With PBEsol, we obtain for a monovacancy in bcc Fe (in the lowest form on its migration path) a difference in total spin moment between the defective and perfect supercells, M(defect) − M(perfect) of -1.7 Bohr magnetons.